Computed values

Crystal & Space group & System & Functional & Remark & Result \\
\hline
InP(110) with an AlAs(110) overlayer & - & - & r2SCAN+rVV10 & - & ideal work of separation 1.85 J m⁻²; smallest cross-interface atomic separation 2.37 Å; interface dipole 0.0896 eV \\
TlBiTe$_{2}$(10-14)/AlP(110) junction & - & - & r2SCAN+rVV10 with HSE06 band edges & - & valence-band offset (TlBiTe$_{2}$ minus AlP) 0.803 eV; conduction-band offset (TlBiTe$_{2}$ minus AlP) -1.27 eV \\
a-Sc$_{0.6}$B$_{0.4}$O$_{1.5}$/GaN interface & - & - & r2SCAN with hybrid band edges & a learned potential made the glass & valence band offset (VBO, barrier for holes) 0.981 eV \\
TiSi(110) with a Nd(0001) overlayer, fit 3 & - & - & r2SCAN+rVV10 & - & ideal work of separation 2.51 J m⁻²; smallest cross-interface atomic separation 2.87 Å; work function of Nd minus that of TiSi -0.826 eV \\
ScOBr on Sb2Te3 & - & - & HSE06 with r2SCAN's spin-orbit shift & - & calculated band gap E$_{g}$ of Sb$_{2}$Te$_{3}$ 0.718 eV; calculated band gap E$_{g}$ of ScOBr 4.83 eV \\
ScAlO$_{3}$ perovskite & - & - & DFT-r2SCAN & - & ΔE$_{f}$ -3.57 eV per atom \\
Pnma Sr3GeO(100) on Pn-3m Cu2O(110) & - & - & r2SCAN+rVV10 & - & ideal work of separation 2.18 J m⁻²; smallest cross-interface atomic separation 1.83 Å; interface dipole -1.45 eV \\
RuAs$_{2}$(001)/CuScO$_{2}$(10-10) junction & - & - & r2SCAN+rVV10 with HSE06 band edges & - & valence-band offset (RuAs$_{2}$ minus CuScO$_{2}$) 1.05 eV; conduction-band offset (RuAs$_{2}$ minus CuScO$_{2}$) -1.60 eV \\
Fm-3m HfN(100) on Pnna GeAsSe(001) & - & - & r2SCAN+rVV10 with HSE06 band edges & this method failed a lab check: a barrier's change between two metals on one substrate & electron barrier height 0.916 eV; hole barrier height 1.36 eV \\
film of Au(100) on BiSe$_{2}$(100) & - & - & r2SCAN+rVV10 with HSE06 band edges & this method failed a lab check: a barrier's change between two metals on one substrate & hole barrier height 0.620 eV \\
Ba$_{3}$V$_{2}$O$_{8}$(01-12)/Li$_{2}$AgSb(110) junction & - & - & r2SCAN+rVV10 with HSE06 band edges & - & valence-band offset (Ba$_{3}$V$_{2}$O$_{8}$ minus Li$_{2}$AgSb) -4.94 eV; conduction-band offset (Ba$_{3}$V$_{2}$O$_{8}$ minus Li$_{2}$AgSb) -0.266 eV \\
Fe3Al on amorphous HfO2 & - & - & r2SCAN with HSE06 band edges & a learned potential made the glass; doubtful & hole barrier height 4.03 eV \\
Ta$_{3}$AlC$_{2}$(0001) with a Li(111) overlayer & - & - & r2SCAN+rVV10 & - & ideal work of separation 2.39 J m⁻²; smallest cross-interface atomic separation 2.91 Å; work function of Li minus that of Ta$_{3}$AlC$_{2}$ -2.22 eV \\
MgTiO$_{3}$(0001)/GeS(100) junction & - & - & r2SCAN+rVV10 with HSE06 band edges & - & valence-band offset (MgTiO$_{3}$ minus GeS) -2.26 eV; conduction-band offset (MgTiO$_{3}$ minus GeS) 1.32 eV \\
Fm-3m Ag(110) on Im-3m Ta(110), fit 2 & - & - & r2SCAN+rVV10 & - & ideal work of separation 3.00 J m⁻²; smallest cross-interface atomic separation 2.76 Å; work function of Ag minus that of Ta -0.812 eV \\
chalcopyrite GaAlAs$_{2}$ & No. 122 & (102) surface plane & r2SCAN+rVV10 & - & surface energy γ 0.92 J m⁻² \\
LaOF(101) with a MgCl$_{2}$(0001) overlayer & - & - & r2SCAN+rVV10 & - & ideal work of separation 0.222 J m⁻²; smallest cross-interface atomic separation 3.03 Å; interface dipole -0.204 eV \\
Ga$_{7}$Te$_{10}$(01-12) with a Cu$_{2}$GeTe$_{3}$(010) overlayer & - & - & r2SCAN+rVV10 & this method failed a lab check: work of separation & ideal work of separation 0.538 J m⁻² \\
Sr$_{2}$TiO$_{4}$(001)/Ba$_{2}$ZrO$_{4}$(001) junction & - & - & r2SCAN+rVV10 with HSE06 band edges & - & valence-band offset (Sr$_{2}$TiO$_{4}$ minus Ba$_{2}$ZrO$_{4}$) 0.108 eV; conduction-band offset (Sr$_{2}$TiO$_{4}$ minus Ba$_{2}$ZrO$_{4}$) -0.967 eV \\
Fm-3m PbTe(100) on Aea2 Si2CN4(100) & - & - & r2SCAN+rVV10 with HSE06 band edges & - & valence-band offset (PbTe minus Si$_{2}$CN$_{4}$) 2.52 eV; conduction-band offset (PbTe minus Si$_{2}$CN$_{4}$) -2.87 eV \\
GaSb(100) with an AgAlSe$_{2}$(101) overlayer, fit 2 & - & - & r2SCAN+rVV10 & - & ideal work of separation 0.690 J m⁻²; smallest cross-interface atomic separation 2.37 Å; interface dipole 0.527 eV \\
a-SiO$_{2}$/(Sc,Dy)O$_{x}$/a-HfO$_{2}$ (Sc:Dy = 75:25 in the interlayer) & - & - & DFT-r2SCAN & a learned potential made the glass & shift in threshold voltage -0.182 V; thickness gain 2.27 Å; ΔE per cation vs. crystalline oxide 0.172 eV \\
ZnGeP$_{2}$(101) with a Mg(0001) overlayer & - & - & r2SCAN+rVV10 & - & smallest cross-interface atomic separation 2.56 Å; interface dipole -0.550 eV \\
cubic ZrO$_{2}$(110)/AlGaAs$_{2}$(100) [zincblende (110)] junction & - & - & r2SCAN+rVV10 with HSE06 band edges & - & valence-band offset (ZrO$_{2}$ minus AlGaAs$_{2}$) -3.58 eV; conduction-band offset (ZrO$_{2}$ minus AlGaAs$_{2}$) -0.339 eV \\